crystal; space group; theory; ΔE_mix vs. Fm-3m Na2S and Fm-3m K2S [meV per atom]
ordered K1.25Na0.75S; #215; LDA; 44.65